Formula  Symmetry  System  Functional  Walk-off of the best phase-matched direction at 1064 nm [degrees]  Birefringence at 1064 nm  Shortest phase-matched harmonic [nm]
ScSbO₃  R3m, #160  wavelength: 1064  crystal optics for second-harmonic generation (r²SCAN's bands, shifted to HSE06's gap)  3.5  0.108  355
PbTe₂F₁₀  P4̄m2, #115  wavelength: 1064  crystal optics for second-harmonic generation (r²SCAN+rVV10's bands, shifted to HSE06's gap)  1.7  0.047  314